| compound | space group | system | method | volume [Å³ per atom] |
|---|---|---|---|---|
| ordered Hf0.25Zr0.75O2 | C222 | - | PET-OMat-S (machine-learned potential) | 14 |
| MoW2Si6 | C222 | under biaxial strain of -1% in the (001) plane | GGA-PBEsol | 13 |
| ZrPb2GeO6 | Amm2 | - | revPBE | 14 |
| HfGe2SiO8 | Pmmm | under uniaxial strain of +1.5% in the [001] direction | GGA-PBEsol | 10 |
| Cd2HgZnS4 | P3m1 | P3m1 order with 30% unlike pairs | PET-OMat-S (machine-learned potential) | 25 |
| NiCoSi4 | P4/mmm | under biaxial strain of -2% in the (001) plane | GGA-PBEsol | 12 |
| Sr2HfSnO6 | Fm-3m | - | r²SCAN | 14 |
| PdSeO4 | C2/c | - | PET-OMat-S (machine-learned potential) | 17 |